DFT results

We ran r2SCAN+rVV10 on the reaction C2H2(g) → C2H2* (addition to dangling bonds; one C atom bonds to each site) at the two atoms of the upper terrace's last dimer (bare Si and bare Si) on otherwise H-covered Si(001)-2×1 with rebonded SB steps (4.73 nm² cell) (remark: not checked against measurements) and found that its energy change on going from the separated reactants to the product is -3.11 eV.
When CH3N(C)CHC* dissociation into CH3NC* and CHC* on Co(0001) is calculated with r2SCAN+rVV10//rev-vdW-DF2 (remark: not checked against measurements), the energy of reaction with all species adsorbed separately is -0.19 eV.